{"formula": "the reaction Ir(C2H4)2(Cp)* → Ir(cyclo[CCHCHCHCH])(C2H4)2* + H* on Ir(111)", "xc": "RPBE//rev-vdW-DF2", "remark": "the barrier may be too low, as DFT didn't follow the whole path; no saddle, as the path falls straight to the products; the reactant is unbound in this method, so this means little", "maximum energy along the proposed reaction path, relative to the adsorbed reactant [eV]": 0.30}
{"formula": "Al2O3 film on the Si(001) substrate", "case": "Al atom (bonded to 4 O at 1.82 to 2.04 Å and 1 Al at 2.78 Å; 1.6 Å from the defect's centre; 2.5 Å into the amorphous Al2O3 from the interface) at an O vacancy (charge 0; 2.8 Å into the amorphous Al2O3 from the interface) in a stack", "xc": "r²SCAN ΔSCF on HSE06 geometries", "remark": "atoms' shifts narrowly missed their lab check; one small model of the interface; the frozen core made Al's shifts 12% off in test molecules", "Al 2p binding energy shift with respect to the same atom without the defect [eV]": -0.46}
{"formula": "Co_Hf point defect in suspended monolayer 1T-HfSe2", "xc": "r²SCAN+rVV10 + spin-orbit coupling", "remark": "depends on the cell's size; a carrier spreads over the cell; such values missed their lab check", "(0/-1) defect level above the top of the valence band [eV]": 0.18, "(0/-1) defect level below the bottom of the conduction band [eV]": 0.60, "vacuum-aligned ε(0/-1) [eV]": -5.53}
{"formula": "tungsten disulfide", "sg": "P63/mmc", "case": "2H, uniaxial tensile stress along [2-1-10]", "xc": "r²SCAN+rVV10", "gap between the layers (at 12.5% tensile strain) [Å]": 3.080, "gap between the layers (at 15% tensile strain) [Å]": 3.072}
{"formula": "substitutional zinc (Zn_Hf) near the interface in an amorphous HfO2-on-InGa3Zn2O8 stack, both layers amorphous", "case": "interface 2, 1.3 Å into amorphous HfO2, O coordination 6, Fermi energy at the top of the a-InGa3Zn2O8 valence band, referenced to hcp Zn and hcp Hf", "xc": "HISS", "remark": "one site in one model; a broken-symmetry spin state; a hybrid's energy for a metal is a doubtful reference; not checked against measurements", "formation energy (q = +1) [eV]": 9.42}
{"formula": "hydroxylated α-Al2O3(1-102) with 4.1 terminal and 4.1 bridging OH per nm²", "case": "ordered monolayer of the silanetriol C18H40O3Si (O-H* + R-Si(OH)3 → O-Si(OH)2R* + H2O, R = octadecyl), 1-molecule cell, 4.11 molecules/nm²", "xc": "BEEF-vdW on rev-vdW-DF2 geometries", "remark": "not checked against measurements; the silanes aren't cross-linked", "reaction energy per molecule relative to the uncoated surface and gas-phase molecules (negative = favorable) [eV]": -2.20}
{"formula": "(111)-oriented SrZrO3/BaZrO3 perovskite superlattice", "case": "space group P-1, 2 then 2 cation planes repeated, stress-free, pseudocubic axes c ≥ b ≥ a", "xc": "r²SCAN+rVV10", "remark": "not checked against measurements", "a-axis length [Å]": 4.135, "b [Å]": 4.156, "lattice parameter c [Å]": 4.157, "formula-unit volume [Å³]": 71.44, "average cation–anion–cation bond angle between linked octahedra [°]": 163.9, "maximum deviation of the cell angles from 90° [°]": 0.2}
{"formula": "parallel bilayer of CdI2-type ZnBr2 on ZrS2, strained to a common lattice, AbC AbC stacked", "case": "stacking listed bottom to top, anions in uppercase, layers strained to a common in-plane lattice constant", "xc": "HSE06-D3(BJ) on r²SCAN+rVV10 geometries", "remark": "not checked against measurements", "electrostatic potential step Δφ across the slab (vacuum above minus below) [mV]": 58.3}
{"formula": "beta-silicon nitride", "case": "titanium-silicon pair (TiSi–SiN), charge +2, spin 3/2, on the N site with 3 Si at a mean 1.74 Å, about Cs symmetry, nucleus: Si with 4 N at 1.73 to 1.75 Å, 4.14 Å from the atom with the most spin, mean of 2 alike", "xc": "hybrid DFT (HSE06)", "remark": "the ground state is unsure; the isotropic part lacks core polarization", "²⁹Si Fermi contact term [MHz]": -6.06, "silicon-29 dipolar hyperfine coupling constant (A∥ − A_iso)/2 [MHz]": -0.50}
{"formula": "amorphous Ga-Zn oxide (Ga:Zn = 1:5)", "case": "O atom (bonded to 4 Zn; 2.58 Å from the defect) at interstitial H (charge -1; as H on metal; nearest metals Zn at 1.8 Å, Zn at 1.8 Å, Zn at 2.6 Å, Zn at 2.8 Å and Zn at 2.8 Å)", "xc": "DFT (r2SCAN)", "remark": "not checked against measurements; a learned potential made the glass; usually not the lowest form at this charge; without the cell's charged background, about 0.2 eV higher per unit of positive charge; with the core hole its sign may differ", "O 1s binding energy shift in the initial-state approximation, relative to the O mean in the pristine film [eV]": -0.13, "defect-induced initial-state shift in the O 1s binding energy of the same atom [eV]": -0.33}
{"formula": "initially bare Ta(110), after adsorbing 3.3 O per nm²", "case": "removal of one surface atom as TaO2(g), 0.92 nm² cell", "xc": "RPBE//r²SCAN+rVV10", "remark": "not checked against measurements; an upper bound", "removal energy of the most easily removed site found, with surface species providing any ligands [eV]": 8.23}
{"formula": "initially bare amorphous HfO2, then with 0.8 HF per nm² added", "case": "recoil ejection of HfF from the surface, entire HfF fragment knocked perpendicularly away from the surface, initially held by 5 Hf–O bonds with its Hf atom 2.00 Å lower than the highest atom, lateral cell area 1.19 nm², 0 K", "xc": "HSE06 on r²SCAN geometries", "remark": "not checked against measurements; a learned potential made the glass", "E_removal (neutral HfF to infinite separation, unrelaxed) [eV]": 19.32}